amorphous-phase InGaZnO4, In atom (neighbours O at 2.01, 2.07, 2.09 and 2.17 Å; nearest metal Ga at 3.34 Å; 3.97 Å from the defect) at interstitial H (charge 0; as H on metal; nearest metals Zn at 1.8 Å, Zn at 2.7 Å, Ga at 3.0 Å, Ga at 3.3 Å and Ga at 3.3 Å) | HSE06 on r2SCAN geometries (remark: a learned potential made the glass; this method's Ga and In couplings were 30 to 70% too small in two measured radicals; the isotropic part lacks core polarization; this form is never the stable one in HSE06) | A_iso(¹¹⁵In): -7.3 MHz | smallest-magnitude principal value of the ¹¹⁵In hyperfine tensor: -5.5 MHz | intermediate-magnitude principal value of the ¹¹⁵In hyperfine tensor: -8.1 MHz | principal value of A(¹¹⁵In) with the largest magnitude: -8.4 MHz